DFT results

compound & space group & functional & result \\
\hline
Ag3SCl & P2_1 & r²SCAN & formation energy from the elements -0.32 eV per atom \\
Zr3Co8Cu & R3m & r²SCAN & per-atom electron population of the occupied Zr(4d) states 3.2; E_F-referenced center of mass of the occupied Zr 4d partial DOS -2.69 eV; per-atom electron population of the occupied Co(3d) states 7.8; E_F-referenced center of mass of the occupied Co 3d partial DOS -2.58 eV; per-atom electron population of the occupied Cu(3d) states 9.7; E_F-referenced center of mass of the occupied Cu 3d partial DOS -2.97 eV \\
BaYCoMnO5 & Cm & r²SCAN+U & volume scaling exponent of the magnetic moment 0.27; inverse volume compressibility 134 GPa \\
RbTlNpBr6 & P-31c & r²SCAN+U & rubidium electric field gradient (V_zz) 1.87 ×10²¹ V/m²; Rb quadrupolar asymmetry parameter η_Q 0.00; Rb NQCC (absolute value) 6.02 MHz; highest nuclear quadrupole resonance frequency of rubidium 3.01 MHz; thallium electric field gradient (V_zz) 4.93 ×10²¹ V/m²; Tl quadrupolar asymmetry parameter η_Q 0.00 \\
Sm3GaO6 & Cmc2_1 & r²SCAN shifted to the HSE06 gap & index of refraction along a at a wavelength of 589 nm 1.96; index of refraction for b-polarized light (589 nm) 1.96; refractive index at 589 nm for light polarized along c 1.98 \\
SrLa2AlN & P4/mmm & r²SCAN+rVV10 & elastic modulus c11 122 GPa; elastic modulus c12 44.6 GPa; elastic modulus c13 28.6 GPa; elastic modulus c33 109 GPa; elastic modulus c44 38.1 GPa; elastic modulus c66 44.8 GPa \\
Ca2CoIrN2 & Pmmm & r²SCAN & net magnetic moment μ 0.00 μB/atom \\
YSeF & Cmcm & r²SCAN & ⟨V_Bader⟩(Y) 13.9 Å^3; ⟨V_Bader⟩(Se) 37.8 Å^3; ⟨V_Bader⟩(F) 14.0 Å^3 \\
Ti3Se & I-4 & r²SCAN & ρ × λ (worst axis) 44.7 ×10⁻¹⁶ Ω m² \\
NaIrCdH6 & F-43m & HSE06 & theoretical bandgap 4.61 eV \\
C2H10N2O12S4Zn3 & C2/c & r²SCAN+rVV10 & effective mass of holes at 19° to the bc-plane normal 2.9 m_e; hole mass along the b-axis 25 m_e; hole effective mass at 19 degrees from the crystallographic c direction 48 m_e \\
Rh2CuZn3 & Cmmm & r²SCAN & elastic modulus c11 287 GPa; elastic modulus c12 91.9 GPa; elastic modulus c13 155 GPa; elastic modulus c22 269 GPa; elastic modulus c23 139 GPa; elastic modulus c33 219 GPa \\